Computed values

Crystal	Case	Theory	Mean Bader charge of Ge [e]
polar orthorhombic (Pca21) ZrO2 with Ge on 3.12% of the cation sites and Ti on 3.12% of the cation sites	stress-free, one quasi-random Zr30GeTiO64 cell	r2SCAN+rVV10	2.50